First-principles data

We ran BEEF-vdW, on RPBE's structures on the A15 Nb3Sn (100) surface (Pm-3n) and found that its H adsorption energy (BEEF-vdW) is -0.84 eV, its E_ads of OH (BEEF-vdW) is -1.79 eV and its ΔE_H* − ΔE_OH* (BEEF-vdW) is 0.95 eV.
When the TbNiP2 (103) surface (I-4m2) is calculated with BEEF-vdW, on RPBE's structures, the H adsorption energy (BEEF-vdW) is -0.32 eV, the S adsorption energy (BEEF-vdW) is -1.61 eV and the difference in adsorption energies ΔE_ads(H) − ΔE_ads(S) at the BEEF-vdW level is 1.29 eV.
We ran BEEF-vdW, on RPBE's structures on the FeSi-type TcSi (110) surface and found that its H adsorption energy (BEEF-vdW) is -0.32 eV, its E_ads of CO (BEEF-vdW) is -1.67 eV and its ΔE_H* − ΔE_CO* (BEEF-vdW) is 1.35 eV.
We ran BEEF-vdW, on RPBE's structures on the Th2Pd2Au (201) surface (P4/mbm) and found that its H adsorption energy (BEEF-vdW) is -0.48 eV, its E_ads of CO (BEEF-vdW) is -1.47 eV and its ΔE_H* − ΔE_CO* (BEEF-vdW) is 0.99 eV.
When the Ag5Au4 (301) surface (I4/mmm) is calculated with BEEF-vdW, on RPBE's structures, the H adsorption energy (BEEF-vdW) is 0.33 eV, the E_ads of OOH (BEEF-vdW) is 3.84 eV and the ΔE_H* − ΔE_OOH* (BEEF-vdW) is -3.51 eV.
We ran BEEF-vdW, on RPBE's structures on the (110) surface of Mo3Al2C (P4132) and found that its H adsorption energy (BEEF-vdW) is -0.73 eV, its N adsorption energy (BEEF-vdW) is -1.10 eV and its difference in adsorption energies ΔE_ads(H) − ΔE_ads(N) at the BEEF-vdW level is 0.37 eV.
When the (112) surface of Pd5CuAs (P4/mmm) is calculated with BEEF-vdW, on RPBE's structures, the H adsorption energy (BEEF-vdW) is -0.23 eV, the E_ads of CO (BEEF-vdW) is -1.53 eV and the ΔE_H* − ΔE_CO* (BEEF-vdW) is 1.30 eV.